Compound, Space group, Method, Result
Ca4RhAu2, R-3m, DFT-r2SCAN, electric field gradient V_zz at Rh 0.73 ×10²¹ V/m²; EFG asymmetry (Rh) 0.00
K2NiRhF6, I4/mmm, r2SCAN+U, electric field gradient V_zz at K 0.43 ×10²¹ V/m²; EFG asymmetry (K) 0.00; K quadrupolar coupling constant C_Q (absolute value) 0.627 MHz; highest-frequency K NQR line 0.314 MHz; electric field gradient V_zz at Ni -4.65 ×10²¹ V/m²; EFG asymmetry (Ni) 0.00
Gd2GeO4(CO3), P-1, DFT-r2SCAN, electric field gradient V_zz at Ge 5.57 ×10²¹ V/m²; EFG asymmetry (Ge) 0.39; Ge quadrupolar coupling constant C_Q (absolute value) 26.4 MHz; highest-frequency Ge NQR line 4.34 MHz; electric field gradient V_zz at C 3.05 ×10²¹ V/m²; EFG asymmetry (C) 0.11
CaYAuSi3, Fmmm, DFT-r2SCAN, electric field gradient V_zz at Ca 0.69 ×10²¹ V/m²; EFG asymmetry (Ca) 0.28; Ca quadrupolar coupling constant C_Q (absolute value) 0.685 MHz; highest-frequency Ca NQR line 0.146 MHz; electric field gradient V_zz at Y -1.52 ×10²¹ V/m²; EFG asymmetry (Y) 0.41